Simulation summary

r²SCAN+U predicts that the (010) surface of Ti3O5 [C2/m] (ending in Ti3O5 over Ti3O5) has a surface energy per unit area of 1.06 J/m². r2SCAN predicts that Ag₂Pd(NO₂)₄(001) surface [P2₁/c] (terminated by O (out of AgN₂O) over O, AgN₂ (out of AgN₂O) and 3 O) has a surface energy per unit area of 0.12 J/m². r2SCAN gives monoclinic CsNbO$_8$P$_2$(001) [C2/m] (half a layer of Cs termination above O) a surface energy per unit area of 0.25 J/m². r2SCAN predicts that the (100) facet of zeolite Li-ABW (LiAlSiO$_4$·H$_2$O) (O termination above H2O) has a surface energy per unit area of 0.52 J/m². r2SCAN gives double perovskite Ba$_2$MgO$_6$W(110) (2 O termination above Ba$_2$MgWO$_2$) a surface energy per unit area of 1.17 J/m². r²SCAN+rVV10 predicts that tetragonal Br$_5$Sn$_2$Tl(102) [I4/mcm] (Sn termination above Br) has a surface energy per unit area of 0.21 J/m². r²SCAN+rVV10 gives monoclinic NaBC$_6$H$_3$F$_5$(10-2) [P2$_1$] (F termination above H) a surface energy per unit area of 0.19 J/m². r2SCAN predicts that the (110) surface of Cs3NaPb4 [Cmcm] (ending in 2 Cs over Pb) has a surface energy per unit area of 0.18 J/m². r2SCAN gives monoclinic O$_7$PdS$_2$(100) [P2$_1$/c] (Pd termination above half a layer of O and O) a surface energy per unit area of 0.35 J/m². r²SCAN+rVV10 gives tetragonal Ca$_5$Se$_4$Te(001) [I4/m] (Ca5Se4Te termination above Ca5Se4Te) a surface energy per unit area of 0.51 J/m². r²SCAN+rVV10 gives the (100) surface of RbSb2 [C2/m] (ending in Rb over Sb) a surface energy per unit area of 0.26 J/m². r2SCAN gives monoclinic FeSbTe(001) [P2$_1$/c] (SbTe termination above 2 Fe) a surface energy per unit area of 0.52 J/m². r²SCAN+rVV10 predicts that trigonal Bi$_2$Mg$_2$Yb(11-21) [P-3m1] (Mg termination above Bi) has a surface energy per unit area of 0.89 J/m². r²SCAN+rVV10 gives triclinic I$_{10}$La$_6$Os(001) [P-1] (I termination above I and I) a surface energy per unit area of 0.17 J/m². r2SCAN predicts that antiperovskite Ca$_3$OSn(100) [Pm-3m] (half a layer of Ca$_2$O termination above CaSn) (remark: The ionisation energy lies outside the usual range, so it may be wrong) has a surface energy per unit area of 1.10 J/m². r2SCAN predicts that orthorhombic Rh$_3$Sn$_5$Tb$_2$(010) [Cmc2$_1$] (Rh termination above Sn and Sn) has a surface energy per unit area of 0.96 J/m². r²SCAN+rVV10 predicts that the (012) surface of C8H4ClN2OTl [P21/c] (ending in H over 2 H (out of TlH2), Tl (out of TlH2) and C) has a surface energy per unit area of 0.20 J/m². r²SCAN+rVV10 gives monoclinic C$_5$H$_6$N$_3$NaO$_7$(100) [P2$_1$/m] (2 H termination above H$_2$O$_4$) a surface energy per unit area of 0.24 J/m². r2SCAN predicts that monoclinic BaO$_{10}$Sc$_2$Si$_3$(130) [P2$_1$/m] (O termination above O and O) has a surface energy per unit area of 1.03 J/m². r²SCAN+U gives triclinic FeNa$_4$O$_4$(1-12) [P-1] (O (out of Na$_4$O$_4$) termination above Na (out of Na$_2$FeO$_2$), NaFeO$_2$ (out of Na$_2$FeO$_2$), Na$_4$O$_3$ (out of Na$_4$O$_4$) and Na$_2$FeO$_2$) a surface energy per unit area of 0.72 J/m². r²SCAN+U gives tetragonal CrO$_6$TaTi(110) [P4$_2$nm] (3 O termination above Cr$_2$Ti$_2$Ta$_2$O$_6$) a surface energy per unit area of 1.13 J/m². r2SCAN gives rhombohedral GdSn$_4$Ti$_6$(01-12) [R-3m] (Sn termination above 2 Ti) a surface energy per unit area of 1.36 J/m². r2SCAN predicts that the (110) surface of Rh [Fm-3m] (ending in Rh over Rh) has a surface energy per unit area of 2.66 J/m². r2SCAN gives the (20-1) surface of KCu2(SO4)2(OH)2 [C2/m] (ending in O over SO and H) a surface energy per unit area of 0.36 J/m². r²SCAN+rVV10 predicts that monoclinic As$_2$Ba$_2$Ge(11-1) [P2$_1$/c] (As termination above Ba) has a surface energy per unit area of 0.62 J/m². r²SCAN+rVV10 gives the (101) facet of cotunnite (Cl$_2$Pb) [Pnma] (Cl termination above Pb) a surface energy per unit area of 0.35 J/m². r²SCAN+U gives the (110) surface of α-NiMoO4 [C2/m] (ending in 2 O over NiO) a surface energy per unit area of 0.54 J/m². r2SCAN predicts that monoclinic Fe$_3$Si$_4$(20-1) [C2/m] (Si termination above Si and Fe) has a surface energy per unit area of 1.46 J/m². r2SCAN gives the (110) surface of Ho2Ni2Pb [Cmmm] (ending in Ho over Ni) a surface energy per unit area of 1.34 J/m². r2SCAN gives hexagonal Cs$_2$O$_6$S$_2$(10-10) [P6$_3$mc] (Cs (out of CsS$_2$) termination above O, 2 O, 2 S (out of CsS$_2$) and 2 O) a surface energy per unit area of 0.18 J/m². r2SCAN gives yavapaiite-type BaO$_8$P$_2$Sn(11-2) (O termination above O and 2 O) a surface energy per unit area of 0.76 J/m². r2SCAN predicts that the (001) facet of chiolite (Al$_3$F$_{14}$Na$_5$) (half a layer of Na termination above F) has a surface energy per unit area of 0.59 J/m².